DFT results

Within r²SCAN ΔSCF, a Hf atom (bonded to 6 O at 1.98 to 2.38 Å; 3.1 Å into the monoclinic HfO2(001) from the electrode's outer plane) in a stack of monoclinic HfO₂(001) film with Ti₃AlC(001) top and bottom electrodes (remark: atoms' shifts narrowly missed their lab check; one small model of the interface; the stack's own moments are left out; a final state screened by an electron from the metal, up to 1 eV under the poorly screened one; the oxide's binding energies are probably too high) is found to have a Fermi-referenced Hf 4f binding energy of the solid minus the vacuum-referenced value for HfF₄ gas of -8.39 eV. A Hf atom (bonded to 6 O at 2.05 to 2.44 Å and 2 Pt at 2.99 to 3.43 Å; 3.0 Å into the amorphous HfO2 from the electrode's outer plane) in a stack of amorphous HfO2 between Pt(111) electrodes was studied in PBEsol ΔSCF on r²SCAN geometries (remark: atoms' shifts narrowly missed their lab check; one small model of the interface; the stack has a lower, rebuilt form; the oxide's binding energies are probably too high), where its Fermi-referenced Hf 4f binding energy of the solid minus the vacuum-referenced value for HfF₄ gas equals -9.26 eV.